DFT results

crystal & method & T$_1$ energy above the ground state [eV] \\
\hline
substitutional carbon complex at sites B(-1,-1), B(-1,-2), N(-1,-2) and N(0,0) in hexagonal boron nitride under an applied strain of (+2%, +2%) & ΔSCF with r2SCAN & 1.05 \\